Simulation summary

Formula & Symmetry & Case & Theory & E_vac − E_CBM [eV] \\
\hline
Ge & P43212 & (001) surface, 8.9 Å film, hydrogen-capped & PBE+rVV10L & 3.84 \\